Calculations on Te_As (4-fold site) in Zn₄ZrP₂As₂ [P4/mmm] (25% Te substitution) with PBEsol yield a near-Fermi-level density of states (DOS, window half-width ≈ 0.4 eV) of 0.198 states/eV per atom. Calculations on Se_N (next to 2 Hf and 4 Ti) in Hf₃TiC₂N₂ [P4mm] (1 out of 8) with r2SCAN yield a near-Fermi-level density of states (DOS, window half-width ≈ 0.4 eV) of 0.194 states/eV per atom. With PBEsol, we obtain for Zr₂TiN₃ [P-3m1] a near-Fermi-level density of states (DOS, window half-width ≈ 0.4 eV) of 0.348 states/eV per atom. With LAK, we obtain for N substituting for C (site 1 of 2) in Si5C3Ge2 [I-4m2] (16.7% N) a near-Fermi-level density of states (DOS, window half-width ≈ 0.4 eV) of 0.121 states/eV per atom.